## clean AlN(10-10), reaction N2H4(g) → N2H3* + H* (dissociative adsorption; N2H3 goes to the Al atom and H to the N atom) at two top atoms that face each other across a trough (bare Al and bare N), 1.23 nm² cell
r2SCAN+rVV10 results
saddle-point distance R(N···Al) of the bond formed in the reaction: 2.00 Å
saddle-point distance R(H···N) of the bond formed in the reaction: 1.43 Å
saddle-point distance R(N···H) of the bond broken in the reaction: 1.25 Å
lower limit on νi of the TS imaginary mode: 982 cm-1